| formula | space group | system | theory | remark | result |
|---|---|---|---|---|---|
| tetragonal ordered W0.5Mo0.5Pt2 | P4/mmm, No. 123 | - | HSE | - | N(E) within ~0.4 eV of E_F 0.533 states/eV per atom |
| tetragonal PtS | - | -4.5% biaxial strain in the (100) plane, other dimensions held | r²SCAN | - | strain energy 107.5 meV atom⁻¹; ⟨σ_∥⟩ (tension positive) -22.82 GPa |
| monoclinic Zn4Cd2Te5Se | Cm, No. 8 | - | PET-MAD-S 1.6 (machine-learned potential) | - | E_form -0.61 eV per atom |
| orthorhombic MoCuAl | Fmmm, No. 69 | - | SevenNet-0 (machine-learned potential) | doubtful: it relaxed to a cell whose proportions differ from the given one's by over 8%; without LO-TO splitting | highest Γ-point phonon frequency 345 cm-1 |
| tetragonal Rb2NbSeCl5 | I4mm, No. 107 | at 4 GPa | r²SCAN | - | static dielectric constant ε_0 7.1 |
| tetragonal Pb3Si5 | I-42m, No. 121 | - | SevenNet-0 (machine-learned potential) | - | volume 28.6 Å3/atom |
| trigonal CsCdBiCl6 | P312, No. 149 | - | GGA-PBEsol | - | static dielectric constant ε_0 8.4 |
| Mo2RuNi | Pmm2 | - | BLYP | - | E_form 0.00 eV per atom |